First-principles data

| Crystal | Space group | System | Functional | Remark | Isotropic ¹¹⁵In hyperfine coupling a [MHz] | Axial ¹¹⁵In hyperfine coupling b (A∥ = a + 2b) [MHz] |
|---|---|---|---|---|---|---|
| bixbyite In<sub>2</sub>O<sub>3</sub> | Ia-3, #206 | Mo–vacancy defect pair (Mo<sub>In</sub>–V<sub>In</sub>), charge +1, spin 1/2, on the In site with 6 O at a mean 2.18 Å and the In site with 6 O at a mean 2.19 Å, about C1 symmetry, nucleus: In with 6 O at 2.07 to 2.30 Å, 2.3 Å from the atom with the most spin | DD-PBE0 on HSE06 geometries | this charge is never the stable one; the isotropic part lacks core polarization | -146 | -1.89 |
| zinc-blende InP | F-43m, #216 | N–O defect pair (N<sub>P</sub>–O<sub>P</sub>), charge 0, spin 1/2, about Cs symmetry, nucleus: In with 4 P at 2.56 Å, 4.25 Å from the atom with the most spin, mean of 2 alike | r2SCAN on HSE06 geometries | the isotropic part lacks core polarization; in a test radical the isotropic part was over 25% off the all-electron value | 106 | 5.65 |